formula, symmetry, theory, theoretical VBM–CBM gap [eV]
trigonal Ga₃In₄BSb₈, "P3m1, #156", HSE06, 0.0